Calculated properties

compound  functional  remark  dissociation energy at 0 K [eV]
gas-phase dissociation GeCl2(NEtMe)⁺ → GeCl(NEtMe)⁺ + Cl  ωB97M-V//ωB97X-D3(BJ)  not checked against measurements; the ion is at best metastable  2.90
dissociation of Ru(CO)3(PF3)⁺ into Ru(CO)2(PF3)⁺ and CO in the gas phase  ωB97M-V//ωB97X-D3(BJ)  not checked against measurements; far from the other functionals  1.54
the gas-phase dissociation Ir(C5Me5)(CO)⁻ → Ir(CO) + C5Me5⁻  ωB97M-V//ωB97X-D3(BJ)  not checked against measurements  3.30
H⁻ formation from gas-phase SeHF⁻ by neutral loss of SeF  ωB97M-V//ωB97X-D3(BJ)  not checked against measurements  3.37
the gas-phase dissociation Nb(NtBu)F2⁻ → Nb(NtBu)F⁻ + F  ωB97M-V//ωB97X-D3(BJ)  not checked against measurements; a ground state's spin is unsure  6.54
gas-phase dissociation MoCp(allyl)(CO)⁻ → MoCp(allyl)⁻ + CO  ωB97M-V//ωB97X-D3(BJ)  not checked against measurements; a ground state's spin is unsure  2.26
gas-phase dissociation Hf(vinyl)4⁺ (rearranged) → Hf(vinyl)3⁺ + C2H3  ωB97M-V//ωB97X-D3(BJ)  not checked against measurements  3.74
gas-phase dissociation HfCpCl3⁻ → HfCl3⁻ + Cp  ωB97M-V//ωB97X-D3(BJ)  not checked against measurements  3.92